Q: What does HSE06 give for a-SiO2/a-InGaZnO4 interface with a nearby oxygen vacancy (z = 3.0 Å into a-SiO2 (z = 0 at interface 2), bonding neighbors: 2 Si) (remark: one site in one model; shallow levels aren't counted)?
A: The only stable charge state within the gap of amorphous InGaZnO4 is 2 e.

Q: What does HISS give for defect complex V_O + 2 F near the heterointerface of an amorphous Al2O3 film on amorphous InGaZnO4 (5.1 Å into the a-Al2O3 from interface 2) (remark: one site in one model; shallow levels aren't counted)?
A: The only stable charge state within the gap of amorphous InGaZnO4 is 0.00 e.